Calculated properties

ScFe4P2 (P42/mnm) by r2SCAN => absorptive part of the interband relative permittivity at 3 eV 12, absorptive part of the interband relative permittivity at 5 eV 8.5
monoclinic Sr3WO6 (C2/m) by r2SCAN => ⟨V_Bader⟩(Sr) 16.9 Å^3, ⟨V_Bader⟩(W) 8.5 Å^3, ⟨V_Bader⟩(O) 14.9 Å^3
tetragonal Ca3BN3 (P4/mmm) by GW (G₀W₀@r2SCAN) => calculated minimum direct energy gap 1.73 eV, Z_VBM 0.74, Z(CBM) 0.81
tetragonal AgCNH2S2 (I-42d) by r2SCAN => shear elastic modulus 15.3 GPa, Young's modulus of elasticity 40.0 GPa, Poisson's ratio 0.31, density ρ 3.40 g/cc, inverse volume compressibility 33.0 GPa, universal elastic anisotropy index 1.0
orthorhombic SrAu4Si2 (Cmmm) by r2SCAN => σ_abs/V for a small spherical nanoparticle in water at λ = 400–700 nm 18 μm²/μm³, σ_abs/V for a small spherical nanoparticle in water at λ = 700–1350 nm 7.7 μm²/μm³
tetragonal MgAg6Al2 (P4_2/mnm) by r2SCAN => ωp 6.77 eV, root-mean-square Fermi velocity 10.6 ×10⁵ m/s, ρ0λ product 12.0 ×10⁻¹⁶ Ω m², minimum plasma frequency 6.62 eV, maximum plasma frequency 7.06 eV, best-axis ρλ 11.1 ×10⁻¹⁶ Ω m²
orthorhombic CaZn5Al2 (Immm) by r2SCAN => unscreened free-carrier plasma energy ħω_p 5.83 eV, lowest bare plasma energy over all polarisations 5.06 eV, lowest volume plasmon energy Ep 12.72 eV, Q_LSP (−ε′/ε″) at 633 nm 0.08, solar absorptance of an opaque sample 32 %, daylight transmittance of a 10 nm film 16 %
orthorhombic La2NBr2F (Ibam) by r2SCAN => Vzz(La) 13.5 ×10²¹ V/m², electric field gradient asymmetry η at the lanthanum nucleus 0.26, absolute value of the nuclear quadrupole coupling constant of lanthanum 67.3 MHz, highest ν_NQR(La) 14.3 MHz, Vzz(N) 0.63 ×10²¹ V/m², electric field gradient asymmetry η at the nitrogen nucleus 0.89